Q: What does DFT (PBEsol) give for the (100) facet of tetragonal CaFe₂PAs (I4mm, #107) (5.8 Å slab) (remark: doubtful)?
A: The specific surface energy is 1.90 J/m^2.